DFT results

r2SCAN+rVV10 gives a C substitutional on O in cubic SrTiO3 (sublattice concentration 1/24) a net spin magnetization integrated over the cell of 2 μ_B and a largest local spin magnetic moment μ_spin of 1.024 μ_B.